{"compound": "MgCd3Te4", "space_group": "Amm2", "system": "Bi substituting for Cd (site 1 of 2), 16.7% Bi", "method": "PBEsol+SOC", "remark": "doubtful", "total spin moment per cell [μB]": 0.076, "max. atomic spin moment ms [μB]": 0.019}
{"compound": "CoNi2", "system": "film with its surfaces parallel to the (001) planes, approx. thickness 10 Å, Si instead of the outermost Ni", "method": "DFT (r2SCAN)", "density of states within about 0.2 eV of the Fermi energy [states/eV per atom]": 0.805, "spin polarization ratio near the Fermi energy [%]": -65.23, "max. atomic spin moment ms [μB]": 1.968}
{"compound": "Sr2CuGe2O7 (100) surface", "space_group": "P-421m", "system": "4.1 Å thick film", "method": "hybrid DFT (HSE06)", "max. atomic spin moment ms [μB]": 0.714}
{"compound": "InGa3AlN5", "space_group": "R3m", "system": "V_N[0] defect (site 3 of 5), 40-atom simulation cell, with respect to the elemental phases", "method": "DFT (r2SCAN)", "defect formation enthalpy ΔHf [eV]": 3.8}
{"compound": "LaCo2AsN (100) surface", "space_group": "Cmcm", "system": "7.5 Å thick film", "method": "DFT (r2SCAN)", "mean NN distance [Å]": 2.064, "separation of the film's two opposite outermost atomic planes [Å]": 5.927, "min. internuclear distance [Å]": 1.728}
{"compound": "In4Al3P4As3", "space_group": "Cm", "system": "Ge_P defect (site 3 of 4), on 1 of 12 sublattice sites", "method": "PET-OMat-S (machine-learned potential)", "substitution energy E_sub [eV]": 1.6}
{"compound": "Re3MoO12", "space_group": "Pmmm", "system": "Nb_Re defect (site 1 of 2), on 1 of 6 sublattice sites", "method": "DFT (r2SCAN)", "remark": "doubtful", "substitution energy E_sub [eV]": -3.9}
{"compound": "L10 VIr", "system": "Cr_Ir defect, on 1 of 16 sublattice sites", "method": "DFT (r2SCAN)", "density of states within about 0.4 eV of the Fermi energy [states/eV per atom]": 0.912, "spin polarization ratio near the Fermi energy [%]": 9.07, "total spin moment per cell [μB]": 4.512, "max. atomic spin moment ms [μB]": 2.950}
{"compound": "Cd2STe", "space_group": "I-42d", "method": "DFT (PBEsol)", "stiffness matrix element C33 [GPa]": 62.35, "stiffness matrix element C44 [GPa]": 22.97, "Poisson's ratio (Hill)": 0.360, "vL (polycrystal) [km s⁻¹]": 3.606, "transverse elastic wave velocity in the polycrystal [km s⁻¹]": 1.685, "Debye temperature from elastic constants [K]": 183.6}
{"compound": "MgAl2B6", "space_group": "P6/mmm", "system": "(10-10) surface, 9.1 Å film", "method": "DFT (PBEsol)", "remark": "doubtful", "vacuum work function [eV]": 5.1}
{"compound": "Ag3AsSe4", "space_group": "Pmn21", "system": "W_As defect, on 1 of 4 sublattice sites", "method": "DFT (r2SCAN)", "unit-cell edge length a [Å]": 8.252, "b-axis lattice constant [Å]": 7.282, "unit-cell parameter c [Å]": 6.963, "average bond length at the dopant site (4 nearest neighbors) [Å]": 2.343, "atomic volume change ΔΩ/Ω0 [%]": 3.294}
{"compound": "TiNb2Ru6Al3 (001) surface", "space_group": "Immm", "system": "19.4 Å thick film", "method": "HSE12s", "calculated VBM–CBM gap [eV]": 0.0}